Simulation summary

1. cubic NaBa4Sb3O12 in Im-3m, r2SCAN-D4 optimized structure: r2SCAN (remark: of the electrons alone, at long wavelengths) refractive index 2.00, birefringence 0.000